DFT results

Within HSE06, a substitutional Cd impurity at the Mg site (Cd_Mg) in MgSc₂CSn in P2/m, monoclinic (1-in-6 replacement) is found to have an energy of substitution of 1.21 eV.

Within BEEF-vdW, a substitutional Se impurity at the Sb site (Se_Sb) (site 2 of 3) in Ga₆P₂AsSb₃ in P3m1, trigonal (1-in-9 replacement) (remark: doubtful) is found to have an energy of substitution of -0.46 eV.

A substitutional Zn impurity at the Pd site (Zn_Pd) (next to 2 Au and 10 Pd) in Pd₇Au in Fm3̄m, cubic (1-in-28 replacement) was studied in PET-OMat-S (machine-learned potential), where its energy of substitution equals -1.41 eV.

A substitutional Pt impurity at the Bi site (Pt_Bi) in rhombohedral Bi₂Se₃ (1-in-14 replacement) was studied in optB86b-vdW (remark: doubtful: it includes the strain energy of another functional's geometry), where its energy of substitution equals 1.43 eV.

A substitutional Si impurity at the P site (Si_P) in BaYP₂O₈ in P3̄m1, trigonal (1-in-6 replacement) was studied in HSE06, where its energy of substitution equals 2.79 eV.

A substitutional Au impurity at the Pd site (Au_Pd) (next to 8 Pd and 4 Sn) in Pd₂AgSn in P4/mmm, tetragonal (1-in-16 replacement) was studied in r²SCAN, where its energy of substitution equals 0.64 eV.

Within GAM, a substitutional Zr impurity at the Cu site (Zr_Cu) (site 2 of 2) in kesterite Cu₂ZnSnSe₄ (1-in-10 replacement) (remark: doubtful) is found to have an energy of substitution of 0.00 eV.

Within r2SCAN+SOC, W substituting for V in V2AlC MAX phase in P63/mmc (1 in 16) (remark: doubtful: it includes the strain energy of another functional's geometry) is found to have an energy of substitution of 0.95 eV.